Ag7 Cu1 Mg8 Sb8 in C2, temperature: 200
functional: r2SCAN+rVV10
lattice thermal conductivity along c at 200 K by the Boltzmann equation in r2SCAN: 0.74 W/(m K)